First-principles data

| Formula | Case | Theory | Remark | ¹⁷O QCC (C_Q) [MHz] |
|---|---|---|---|---|
| a-In-Ga-O (cation ratio In:Ga = 2:1) | O atom (bonded to 1 In and 2 Ga; 3.83 Å from the defect) at interstitial H (charge -1; as a hydroxyl; nearest metals Ga at 2.4 Å, In at 2.5 Å, In at 2.6 Å, In at 2.6 Å and In at 2.9 Å) | HSE06 on r2SCAN geometries | such values missed their lab check; a learned potential made the glass; it may ionize in a larger cell; metals trap two of the electrons, and in HSE06 such forms are almost never as stable as charge +1 | 5.05 |
| amorphous Ga-Zn oxide (Ga:Zn = 5:1) | O atom (bonded to 2 Ga and 1 Zn; 3.51 Å from the defect) at an O vacancy (charge +2; the missing O was bonded to 2 Ga and 1 Zn; nearest metals Ga at 1.8 Å, Zn at 2.4 Å, Ga at 2.5 Å, Ga at 3.2 Å and Ga at 3.5 Å) | HSE06 on r2SCAN geometries | such values missed their lab check; a learned potential made the glass | -5.97 |
| amorphous In-Ga-Zn oxide (In:Ga:Zn = 1:4:1) | O atom (bonded to 3 Ga; to 1 In, 2 Ga and 1 Zn without the defect; 3.70 Å from the defect) at an O vacancy (charge +2; the missing O was bonded to 1 In, 1 Ga and 1 Zn; nearest metals Ga at 2.0 Å, Zn at 2.3 Å, In at 2.8 Å, Ga at 3.1 Å and Zn at 3.1 Å) | HSE06 on r2SCAN geometries | such values missed their lab check; a learned potential made the glass; includes a lasting rearrangement of the glass | 4.32 |